DFT results

Calculations on the carbon–yttrium complex (CO–YAl) in alpha-Al2O3 (charge +1, spin 1/2, about C1 symmetry) with r²SCAN on HSE06 geometries (remark: a lower, rearranged state exists) yield an integrated spin density summed over all Al sites of 0.06 electrons, an integrated spin density summed over all C sites of 0.69 electrons, an integrated spin density summed over all O sites of 0.20 electrons and an integrated spin density summed over all Y sites of 0.04 electrons.